DFT results

When NbFeCoSi (niobium iron cobalt silicide) in F$\bar{4}$3m is calculated with DFT-LDA, the magnetization M is 0.5 Bohr magnetons per atom.
We ran DFT-LDA on Mn$_2$P$_2$O$_7$ in P2$_1$/c (+1.6% biaxial strain parallel to (001)) (remark: not the ground state) and found that its electron band mass is 2.95 m_e.
We ran Stillinger-Weber (force field) on CdZn2S2Te in P3m1 (-0.5% biaxial strain in the (11-20) plane) and found that its energy difference ΔE with respect to the unstrained lattice is 0.526 meV/atom and its average in-plane stress (σ$_{xx}$ + σ$_{yy}$)/2 (tensile > 0) is -0.709 GPa.
We ran PET-OMat-S (machine-learned potential) on Pt$_3$NiGeSi$_3$ in Pm (uniaxial strain ε = +3% along [001]) and found that its energy difference ΔE with respect to the unstrained lattice is 6.065 meV/atom and its uniaxial stress (tension positive) is 4.093 GPa.
We ran GGA-PBEsol on In$_3$GaP$_4$ (indium gallium phosphide) in P$\bar{4}$3m and found that its a is 5.762 Å, its ρ is 4.670 g/cm^3 and its avg. NN distance r$_{NN}$ is 2.441 Å.
We ran PW91 on TiWO$_5$ (titanium tungsten oxide) in I4mm (remark: doubtful: it includes the strain energy of another functional's geometry) and found that its E$_f$ is -2.5 eV/atom.
When Mg2AuIn in Pmm2 (+2% biaxial strain in the (010) plane) is calculated with GGA-PBE, the computed band gap is 0.0 eV.
We ran GGA-PBE on SnCdTe2 in R-3m and found that its E$_f$ is -0.4 eV/atom.